[scalar-relativistic CCSD(T)] an isolated pair of neutral Ta and Hg atoms, lowest electronic state found, head-on collision, by centre-of-mass energy (remark: not checked against measurements): r_min(E = 300 eV) = 1.014 Å